First-principles data

Compound, Space group, Case, Functional, Remark, Result
SrMo2O16P4, #14, calculated at 300 K, r2SCAN+U, -, frequency below which heat is carried (50%) 58 cm-1; frequency below which heat is carried (90%) 196 cm-1
Ho2SiO4Se, #57, -, r2SCAN meta-GGA, -, hole Frohlich coupling 4.30; hole polaron binding 193 meV; mean longitudinal polar phonon 42 meV
zirconium germanide Zr5Ge3, #193, -, r2SCAN meta-GGA, -, electron phonon coupling lambda 0.27; three lowest branches share of lambda 7 %; superconducting temperature 0.00 K; superconducting temperature anisotropic 0.00 K; Sommerfeld coefficient with phonon enhancement 9.4 mJ/(K² mol of formula units); states of both spins at Fermi level 0.39 per eV per atom
mercury zinc selenide HgZn2Se3, #9, n-type carriers, HSE06 + SOC, -, highest power factor over relaxation time (300 K) 1.3 ×10¹⁰ W/(m K² s); highest power factor over relaxation time (600 K) 3.4 ×10¹⁰ W/(m K² s); highest power factor over relaxation time (900 K) 6.2 ×10¹⁰ W/(m K² s)
strontium hexafluorozirconate, #67, n-type carriers, r2SCAN + SOC, "The electrons are so heavy that they may hop rather than move in bands, which the calculation assumes", Seebeck coefficient at 600 K (doping 1e+18 per cm³) -812 μV/K; Seebeck coefficient at 600 K (doping 1e+19 per cm³) -614 μV/K; Seebeck coefficient at 600 K (doping 1e+20 per cm³) -415 μV/K; Seebeck coefficient at 600 K (doping 1e+21 per cm³) -215 μV/K
Tm3Au3Sb4, I-43d, -, r2SCAN meta-GGA, -, largest longitudinal e 1.21 C/m²; largest longitudinal d 13.9 pC/N; largest shear d 24.0 pC/N; size of hydrostatic d 0.0 pC/N; largest longitudinal g 45.3 mV m/N; largest thickness coupling k2 3.4 %
cerium oxychloride, #129, -, r2SCAN+U, -, highest phonon frequency 539 cm-1; highest longitudinal phonon frequency at gamma 535 cm-1; mean phonon frequency 223 cm-1; Debye temperature of the mean phonon frequency 428 K; widest phonon gap 43 cm-1; zero point energy 41.5 meV/atom
gold aluminum sulfide AuAlS2, #166, calculated at 300 K, r2SCAN meta-GGA, -, lattice thermal conductivity (a) 14 W/(m K); lattice thermal conductivity (b) 14 W/(m K); lattice thermal conductivity (c) 22 W/(m K)
Bi3O4Cl, #15, -, r2SCAN meta-GGA, -, "rms displacement at 298 K (Cl, a) 0.181 Å; rms displacement at 298 K (Cl, b) 0.160 Å; rms displacement at 298 K (Cl, c) 0.153 Å"
Al2SiO, #122, -, r2SCAN + SOC, "The undoped crystal's own electrons and holes change the coefficient by 10 μV/K or more up to 10²⁰ per cm³ at 300 K, up to 10²¹ at 600 K and up to 10²¹ at 900 K, and the second set's often at heavier doping and lower temperature too. Those values hang on the overlap, and on giving electrons and holes the same relaxation time. r2SCAN can close a real gap. HSE06 gives these bands no gap", undoped Seebeck coefficient with scattering by density of states (300 K) -12 μV/K; undoped Seebeck coefficient with scattering by density of states (600 K) -33 μV/K; undoped Seebeck coefficient with scattering by density of states (900 K) -36 μV/K
Sm2SCl4, #15, -, r2SCAN meta-GGA, -, static permittivity 11.8
Ca2MnO3, Immm, -, r2SCAN+U, -, "rms displacement at 298 K (O, a) 0.080 Å; rms displacement at 298 K (O, b) 0.090 Å; rms displacement at 298 K (O, c) 0.078 Å"